Simulation summary

When Mn at the Al position (Mn_Al) in rhombohedral lanthanum aluminate [No. 167] (in its lowest form at each charge) is calculated with DD-r2SCAN (remark: rough, as the host's stress is far from linear; not checked against measurements), the pressure dependence of the (+1/0) level above EV, d(ET − EV)/dP is 33 meV/GPa and the pressure coefficient of the depth of the (+1/0) charge transition level below the conduction band edge is -41 meV/GPa.